AlVGe2 [R3m]; revPBE; mean Fermi velocity ⟨v<sub>F</sub>⟩: 2.278 10⁵ m/s
CdMgSeTe [P3m1]; GGA-PBEsol; bulk modulus K: 43 GPa
TiSi3O8 [C2], on the lattice of GeSi3O8; r²SCAN; calculated direct gap E<sub>g</sub>,dir: 4.952 eV
HfSi<sub>4</sub>C<sub>3</sub>Ge<sub>2</sub> [I-4m2], [001] axis strained uniaxially by -2%; TPSS; DOS near E<sub>F</sub> (about ±0.2 eV): 0.278 states/eV per atom
Mo<sub>3</sub>WTe<sub>8</sub> [Imm2], 1.5 GPa; r2SCAN+rVV10 (remark: doubtful); average electron effective mass: 0.47 m_0
GaAlInScN<sub>4</sub> [P2/m]; GGA-PBEsol; unit-cell edge length a: 5.326 Å; cell length b: 3.087 Å; lattice constant c: 5.365 Å; density: 6.243 g/cm^3; mean nearest-neighbor separation: 2.134 Å; conventional-cell β: 109.5 °
Pd<sub>6</sub>Si<sub>2</sub>Ge [P-62c]; SevenNet-0 (machine-learned potential); volume: 14.9 Å³ per atom
ZrSi<sub>2</sub>O<sub>6</sub> [C222], 3 GPa; rigid-ion Morse (force field); volume: 17.2 Å³ per atom